crystal	space group	theory	result
orthorhombic Ba$_8$IrPd$_3$	C222	DFT-r2SCAN	elastic constant (C11) 25.0 GPa; elastic constant (C12) 9.5 GPa; elastic constant (C13) 10.9 GPa; elastic constant (C22) 22.1 GPa; elastic constant (C23) 9.7 GPa; elastic constant (C33) 32.5 GPa
Zr6AgBi	Fmmm	DFT-r2SCAN	elastic constant (C11) 137 GPa; elastic constant (C12) 82.3 GPa; elastic constant (C13) 67.8 GPa; elastic constant (C22) 127 GPa; elastic constant (C23) 93.6 GPa; elastic constant (C33) 123 GPa
hexagonal IrPtZn$_4$Si$_2$	P$\bar{6}$m2	DFT-r2SCAN	elastic constant (C11) 296 GPa; elastic constant (C12) 176 GPa; elastic constant (C13) 59.1 GPa; elastic constant (C33) 271 GPa; elastic constant (C44) 41.9 GPa
tetragonal Zr$_2$Cd	I4/mmm	DFT-r2SCAN	elastic constant (C11) 141 GPa; elastic constant (C12) 37.4 GPa; elastic constant (C13) 74.3 GPa; elastic constant (C33) 114 GPa; elastic constant (C44) 54.7 GPa; elastic constant (C66) 14.4 GPa
orthorhombic Sc$_4$CS$_3$	Cmmm	DFT-r2SCAN	elastic constant (C11) 214 GPa; elastic constant (C12) 54.2 GPa; elastic constant (C13) 79.0 GPa; elastic constant (C22) 241 GPa; elastic constant (C23) 40.7 GPa; elastic constant (C33) 234 GPa
trigonal Cs$_3$As$_5$O$_9$	P31m	DFT-r2SCAN	elastic constant (C11) 28.3 GPa; elastic constant (C12) 10.3 GPa; elastic constant (C13) 10.9 GPa; elastic constant (C33) 28.0 GPa; elastic constant (C44) 9.0 GPa; elastic constant (C15) 1.2 GPa
Li2Ni3(P2O7)2	P21/c	r²SCAN+U	elastic constant (C46) -13.1 GPa
Lu2Hf2O7	C2/m	DFT-r2SCAN	elastic constant (C11) 295 GPa; elastic constant (C12) 105 GPa; elastic constant (C13) 103 GPa; elastic constant (C22) 133 GPa; elastic constant (C23) 80.9 GPa; elastic constant (C33) 182 GPa
orthorhombic Fe$_2$Ni	Pnma	DFT-r2SCAN	elastic constant (C44) 109 GPa; elastic constant (C55) 45.5 GPa; elastic constant (C66) 92.7 GPa
BiCoVO5	P-1	r²SCAN+U	elastic constant (C24) 4.5 GPa; elastic constant (C25) 7.0 GPa; elastic constant (C26) 2.9 GPa; elastic constant (C34) 4.1 GPa; elastic constant (C35) -20.5 GPa; elastic constant (C36) 8.9 GPa
monoclinic Y$_4$AuAsTe$_2$	P2/m	r²SCAN+rVV10	elastic constant (C46) 20.8 GPa
Sr3Ga2SnSi	Imm2	DFT-r2SCAN	elastic constant (C44) 24.8 GPa; elastic constant (C55) 30.6 GPa; elastic constant (C66) 36.1 GPa
monoclinic silver pyrosilicate	P2/c	DFT-r2SCAN	elastic constant (C44) 11.9 GPa; elastic constant (C55) 28.5 GPa; elastic constant (C66) 11.2 GPa; elastic constant (C15) -2.1 GPa; elastic constant (C25) -3.9 GPa; elastic constant (C35) -9.2 GPa
K(H2SO4)(HSO4)	P21/c	DFT-r2SCAN	elastic constant (C44) 10.5 GPa; elastic constant (C55) 9.3 GPa; elastic constant (C66) 10.5 GPa; elastic constant (C15) -1.2 GPa; elastic constant (C25) 0.0 GPa; elastic constant (C35) 1.7 GPa
triclinic MnNi$_6$Ir$_2$	P$\bar{1}$	DFT-r2SCAN	elastic constant (C44) 113 GPa; elastic constant (C55) 98.0 GPa; elastic constant (C66) 115 GPa; elastic constant (C14) 10.7 GPa; elastic constant (C15) 31.3 GPa; elastic constant (C16) -17.5 GPa
rhombohedral ScTi$_6$Sn$_4$	R$\bar{3}$m	DFT-r2SCAN	elastic constant (C11) 180 GPa; elastic constant (C12) 56.2 GPa; elastic constant (C13) 55.9 GPa; elastic constant (C33) 228 GPa; elastic constant (C44) 38.2 GPa; elastic constant (C14) -14.4 GPa